Calculated properties

Task: estimate the RPBE on r2SCAN+rVV10 geometries result for one Hf atom on free-standing graphene with a trivacancy (remark: the same calculation in r2SCAN+rVV10 missed its lab check).
Answer: binding energy at the global-minimum site with respect to the free atom, positive if bound 7.99 eV, energy at the penetration transition state, referenced to the free atom -7.90 eV, ΔE at the most stable site, relative to an adatom on the defect-free sheet -7.10 eV and energy at the top of the pass-through path measured from the adatom state on the pristine monolayer -7.02 eV

Q: What does rev-vdW-DF2 give for Re-for-W substitution in a freestanding 2H-phase WTe₂ monolayer (remark: such values missed their lab check)?
A: The charge-state transition level (+1/0) referenced to the VBM is 0.62 eV, the charge-state transition level (+1/0) under the CBM is 0.47 eV, the (+1/0) charge transition level relative to the vacuum level is -4.27 eV, the charge-state transition level (0/−1) referenced to the VBM is 1.11 eV, the charge-state transition level (0/−1) under the CBM is -0.01 eV and the (0/-1) charge transition level relative to the vacuum level is -3.79 eV.

Task: estimate the r2SCAN ΔSCF on r2SCAN+rVV10 geometries result for a C atom (in CH2; bonded to 2 H, and to O and Si of the surface) of reacted CH2 (turned into CH3O (with OH from the slab, on Si)) on alpha-quartz SiO₂(0001) bearing 9.7 geminal silanol groups per square nanometer (adsorption density 0.70 nm⁻²) (remark: not checked against measurements; other products may be lower).
Answer: shift in C 1s core ionisation energy relative to carbon attached to 4 H in CH₄ gas 0.83 eV, C 1s binding-energy shift excluding final-state relaxation, relative to C coordinated to 4 H in gaseous CH₄ 2.40 eV and final-state relaxation contribution to the C 1s chemical shift from carbon bonded to 4 hydrogen atoms in the free CH₄ molecule -1.57 eV

Task: estimate the r2SCAN+rVV10 result for the reaction O-H* + Si(nPr)(OMe)3 → O-Si(nPr)(OMe)2* + MeOH (Si(nPr)(OMe)3 = trimethoxy(propyl)silane) on model native oxide of Mo: a-MoO₃, 4.1 OH nm⁻² (in-plane cell area 1.46 nm²) (remark: one patch of a glass that a learned potential made).
Answer: H–O separation at the saddle point for the bond that forms 0.97 angstrom, Si–O separation at the saddle point for the bond that forms 1.83 angstrom, O–H separation at the saddle point for the bond that breaks 2.19 angstrom, Si–O separation at the saddle point for the bond that breaks 2.04 angstrom, lower bound on the saddle-point imaginary frequency 31 cm-1 and zero-point correction to the activation energy measured from the separated reactants 0.10 eV